[DD-PBE0 on HSE06 geometries] 4H-SiC [P63mc], Ni on Si's site, 4H polytype, charge 0, spin 1, on the hexagonal site of Si, about Cs symmetry, nucleus: Ni with 4 C at 1.95 to 1.97 Å, part of the defect and with the most spin (remark: transition-metal guests' couplings missed their lab check; much of the isotropic part may be the PAW potential's error; the orbital term is left out, and may be large): ⁶¹Ni isotropic hyperfine coupling constant a_iso = 32.2 MHz